{"compound": "β-Si3N4", "space_group": "P63/m", "system": "B on Si's site next to Mg on Si's site", "method": "HSE06", "remark": "the host may rearrange around B_Si–Mg_Si(+1)", "binding energy (positive if they attract) (Fermi level at the valence band's top) [eV]": 1.13}
{"compound": "AlAs", "system": "Be at the Al position paired with a vacant Al site (BeAl–VAl)", "method": "HSE06", "remark": "the host may rearrange around Be_Al–v_Al(0); Be_Al–v_Al can rearrange into a lower defect; v_Al can rearrange into a lower defect", "binding energy (positive if they attract) (between neutral defects) [eV]": 1.16}